Computed values

Compound, Space group, System, Method, Remark, Result
amorphous In-Zn oxide (In:Zn = 2:1), -, "O atom (neighbours In at 2.08 Å (which has 5 O), In at 2.23 Å (6 O), In at 2.24 Å (5 O), In at 2.28 Å (6 O)), defect-free, quenched sample 3", LAK ΔSCF on r2SCAN geometries, not checked against measurements; a learned potential made the glass, "O 1s chemical shift in binding energy, referenced to the average of all O sites in the defect-free film 0.00 eV"
decomposition of adsorbed CHCHCCHCHCO to adsorbed CHCHCCHCH and adsorbed CO on the Rh(100) surface, -, -, r2SCAN+rVV10//rev-vdW-DF2, the same calculation in rev-vdW-DF2 missed its lab check, "forward barrier E_a,fwd, referenced to the adsorbed reactant 0.61 eV"
Cl-doped anatase TiO2 (I41/amd) with 1.56% of the O sites substituted (9.1×10²⁰ cm⁻³), -, "supercell with periodic neutral dopants, lattice constants from r2SCAN for the undoped host, m site, no spin-orbit", DFT-r2SCAN, "not checked against measurements; another form is close in energy, and other methods may prefer it", Fermi level relative to the conduction band minimum in the rigid-band model of the undoped host with the same number of electrons 0.317 eV; Fermi-level density of states N(E_F) for the same number of electrons in rigid host bands 5.3e+21 per eV per cm³
dissociation of adsorbed AlClF2 into AlF2* and Cl* on Al-terminated Ni2Al3(10-11), -, -, rev-vdW-DF2, -, "Al-Cl separation at the saddle point for the dissociating bond 3.69 angstrom; absolute value of the transition-state imaginary frequency, frozen slab 51 cm^-1; total net Bader charge of the adsorbed species in the TS geometry -1.60 e; zero-point energy contribution to the forward activation barrier -0.02 eV"
amorphous Ga-Zn oxide (Ga:Zn = 5:1), -, "Ga atom (with a share of the trapped electrons; neighbours O at 1.84, 1.91 and 2.00 Å; nearest metal Ga at 2.52 Å; 1.21 Å from the defect) at an O vacancy (charge 0; the missing O was bonded to 2 Ga and 1 Zn; nearest metals Ga at 1.2 Å, Ga at 1.6 Å, Zn at 2.5 Å, Ga at 3.1 Å and Ga at 3.3 Å)", DFT-r2SCAN, "such values missed their lab check; a learned potential made the glass; the sign means little, as η is near 1", C_Q(⁷¹Ga) 25.5 MHz; EFG asymmetry parameter η 0.89
non-crystalline GeSe2, -, "reaction Se-Se + H2S → Se-SH + H-Se of one molecule with one Se-Se bond, lowest among the bonds of this kind examined", r2SCAN+rVV10, this method missed its lab check on reaction energies; a learned potential made the glass, reaction energy relative to the gas-phase molecule and the pristine glass (negative = exothermic) -0.08 eV
α-cristobalite SiO2(101) with 4.9 single silanols per nm², -, "band of the symmetric Mo-Cl stretch of Cl bonded to Mo (one mode per cell) at the reacting site before the step O-MoCl4* + AlEt3 → O-MoEtCl3* + AlEt2Cl (earlier: MoCl5 binds at O-H and loses Cl as HCl), 1.6 nm² cell", DFT-PBEsol, such values missed their lab check in r2SCAN+rVV10, harmonic frequency ω 404 cm^-1
near-interface C dangling bond (three C–Si back bonds) in SiO2/4H-SiC(11-20) after F addition, -, "depth 0.9 Å in 4H-SiC, interface 2", TASK, one site in one model; a lower structure may be missing; the passivant doesn't stay bonded at the defect; the defect moves or rebonds away from this site; its rebonding leaves an atom further out short of a bond; its depth differs with its charge; the same calculation in HSE06 missed its lab check, position of the -1/-2 charge transition level relative to the valence-band maximum of 4H-SiC 2.42 eV
BN, F-43m, "Fe on B's site, charge -2, 3 unpaired electrons, no free-carrier scattering", PBEsol (partly with r2SCAN force constants) + T-matrix and Boltzmann transport, "the same calculation in r2SCAN missed its lab check on dopants that give free carriers; the defect's scattering is probably a little low; leaves out scattering by the defect's spin or reorientation; from a small supercell, whose images affect the defect strongly", defect density required to reduce the lattice thermal conductivity by 10% at room temperature 3.1e+18 per cm³; defect density required to reduce the lattice thermal conductivity by 50% at room temperature 5.2e+19 per cm³
Si dangling bond (backed by three O) with added OH near the interface of SiO2 on Si0.5Ge0.5(001) strained to Si, -, "in the amorphous SiO2, 3.2 Å away from interface 2", DFT-r2SCAN, one site in one model; this method missed its lab check, "oxygen-hydrogen bond length, charge state 0 0.962 angstrom; ω_e of the O-H stretch, charge state 0 3783 cm^-1; O-H stretch wavenumber with anharmonic correction, charge 0 3594 cm^-1; harmonic O-D stretching-mode wavenumber in the 0 charge state 2754 cm^-1; anharmonic O–D stretching-mode wavenumber (q = 0) 2654 cm^-1"
amorphous In2O3, -, "O atom (bonded to 4 In; 3.02 Å from the defect) at interstitial H (charge -1; as H on metal; nearest metals In at 1.9 Å, In at 2.8 Å, In at 2.8 Å, In at 3.1 Å and In at 3.5 Å)", DFT-r2SCAN, "such values missed their lab check; a learned potential made the glass; usually not the lowest form at this charge; the sign means little, as η is near 1", C_Q(¹⁷O) 2.04 MHz; EFG asymmetry parameter η 0.96
amorphous oxide with a metal composition of In:Ga:Zn = 3:2:1, -, "In atom (bonded to 5 O; 3.73 Å from the defect) at an O vacancy holding one H (charge +1; as H on metal; the missing O was bonded to 2 In, 1 Ga and 1 Zn; nearest metals Ga at 1.9 Å, Zn at 2.1 Å, In at 2.3 Å, In at 2.7 Å and In at 3.2 Å)", HSE06 on r2SCAN geometries, "such values missed their lab check, which had only other elements; a learned potential made the glass", ¹¹⁵In quadrupolar coupling constant C_Q 271 MHz
rutile SnO2, P42/mnm, "Al on Sn's site next to N on O's site, charge +4, C1 symmetry, atom: the defect's N, with 2 O as neighbours", DFT-r2SCAN, "the defect has a further local mode, which wasn't calculated", Einstein wavenumber ν̃_E in the stiffest direction with the remaining atoms held fixed 981 cm^-1; middle principal Einstein frequency of the atom with the rest of the lattice held fixed 947 cm^-1; Einstein wavenumber along the softest principal axis (all other atoms fixed) 354 cm^-1
amorphous oxide with a metal composition of In:Ga:Zn = 2:1:3, -, "O atom (neighbours Zn at 1.89 Å (which has 3 O), Zn at 1.93 Å (4 O), Zn at 2.06 Å (5 O), Zn at 2.14 Å (5 O); 2.22 Å from the defect) at an O vacancy with one H 3.5 Å away (charge 0; as H on metal; the missing O was bonded to 1 Ga and 3 Zn; the metals nearest to the vacant site are Zn at 1.6 Å, Zn at 2.0 Å, Zn at 2.0 Å, Zn at 2.2 Å and Zn at 3.2 Å)", LAK on r2SCAN geometries, a learned potential made the glass; this form is never the stable one in HSE06, spin-up minus spin-down s-electron count in the atomic PAW sphere 0.003 electrons; n_p↑ − n_p↓ within the atomic PAW sphere 0.050 electrons
"hydroxylated monoclinic HfO2(-111), with 2.3 terminal OH and 2.3 bridging OH per nm²", -, "band of the Ru-O stretch of OH bonded to Hf and Ru (mixed with the bend of OH bonded to Hf and Ru; one mode per cell) at the reacting site after the step O-H* + Ru(EtCp)(dmpd) → O-Ru(EtCp)* + Hdmpd (dmpd = 2,4-dimethylpentadienyl), 1.3 nm² cell", r2SCAN+rVV10, "the product may have lower forms; less sure, as it couples to atoms that were held", contribution of the assigned motion to the band 57 %
amorphous In-Ga-Zn oxide (In:Ga:Zn = 1:2:1), -, "O atom (bonded to 1 Ga and 2 Zn; 3.42 Å from the defect) at interstitial H (charge -1; as a hydroxyl; nearest metals Zn at 2.5 Å, Zn at 2.5 Å, Ga at 2.6 Å, Ga at 2.6 Å and Ga at 2.9 Å)", LAK on r2SCAN geometries, "such values missed their lab check; a learned potential made the glass; metals trap two of the electrons, and in HSE06 such forms are almost never as stable as charge +1; includes a lasting rearrangement of the glass", C_Q(¹⁷O) 4.39 MHz